| Compound | Theory | Remark | Result |
|---|---|---|---|
| glassy Al₀.₆₆B₀.₂₄Si₀.₁O₁.₅₅ | r2SCAN with HSE06's shift | a learned potential made the glass | calculated Tauc gap 6.20 eV; refractive index at 633 nm 1.627 |
| glassy As₃₉Se₆₁ | r2SCAN with HSE06's shift | a learned potential made the glass; this method failed a lab check: Tauc gap, between like materials | calculated Tauc gap 1.54 eV |
| glassy Zn₀.₅₂Ga₀.₂₂In₀.₂Sn₀.₀₆O₁.₂₇ | r²SCAN | a learned potential made the glass | static dielectric constant 13.3 |
| glassy As₂₃In₇Se₇₀ | r2SCAN+rVV10 | a learned potential made the glass | density 4.558 g/cm³; Young's modulus 15.5 GPa; mean coordination 2.47; mean bond length 2.469 Å; formation energy -0.0891 eV/atom |
| glassy Sn₀.₄₁Si₀.₂₄In₀.₁₈Ga₀.₁₇O₁.₈₂₅ | r²SCAN | a learned potential made the glass | static dielectric constant 11.9 |
| glassy As₄₄S₅₆ | r2SCAN+D3 | a learned potential made the glass | calculated gap without tail states 2.04 eV |
| amorphous Y37Al35Si28 oxynitride with 10% N | r2SCAN+rVV10 | a learned potential made the glass | density 3.800 g/cm³; Young's modulus 116 GPa; mean coordination of the cations 4.97; mean bond length 2.012 Å; formation energy -3.18 eV/atom |
| glassy Si₃₇Te₆₃ | r2SCAN with HSE06's shift | a learned potential made the glass; this method failed a lab check: Tauc gap, between like materials | calculated Tauc gap 1.14 eV |